## Co1 Cu1 Pt4 Ru2 (#123)
LDA results
DOS near E_F (about ±0.2 eV): 1.338 states/eV per atom
spin polarization near the Fermi level: -8.82 %
maximum atom-resolved spin moment: 1.621 μB

## Nb2 Ti3 V4 (#164), +2% biaxial strain in the (0001) plane
LDA results
DOS near E_F (about ±0.2 eV): 1.137 states/eV per atom

## Co3 W1 (#223), spins alternating (111) planes
HSE06 results
DOS near E_F (about ±0.2 eV): 0.185 states/eV per atom
maximum atom-resolved spin moment: 1.691 μB

## ordered Zr0.8Ti0.2Mg (#123), +2% biaxial strain in the (001) plane, other dimensions held
TASK results
DOS near E_F (about ±0.2 eV): 0.554 states/eV per atom

## Hf2 Pd1 Si2 (#12), on the lattice of Hf2CoSi2
PBEsol results
DOS near E_F (about ±0.2 eV): 0.405 states/eV per atom

## Hf2CSe (P63/mmc)
OFR2 results
DOS near E_F (about ±0.2 eV): 0.171 states/eV per atom

## Al4 Cu5 Ru1 (#156)
r2SCAN results
DOS near E_F (about ±0.2 eV): 0.390 states/eV per atom
spin polarization near the Fermi level: 1.43 %
maximum atom-resolved spin moment: 1.036 μB

## Y4PtAl3 (Pmm2), -1.5% biaxial strain in the (010) plane
TM results
DOS near E_F (about ±0.2 eV): 0.807 states/eV per atom

## Ag1 Cu5 (#155), on the lattice of RhCu5
r2SCAN+rVV10 results
DOS near E_F (about ±0.2 eV): 0.304 states/eV per atom

## Pt1 Rh1 V4 (#216), +1.2% biaxial strain in the (001) plane
PBEsol results
DOS near E_F (about ±0.2 eV): 0.942 states/eV per atom
total energy per atom referenced to zero strain: 3.365 meV atom⁻¹
average in-plane stress (σ_xx + σ_yy)/2 (tensile > 0): 3.471 GPa

## CuIn5 (Cmmm), on the lattice of AgIn5
r2SCAN results
DOS near E_F (about ±0.2 eV): 0.420 states/eV per atom

## carbon ditelluride (CTe2) (#64), at 4 GPa
rVV10 results
DOS near E_F (about ±0.2 eV): 0.176 states/eV per atom
G_H: 12.75 GPa
VRH Young's modulus: 32.61 GPa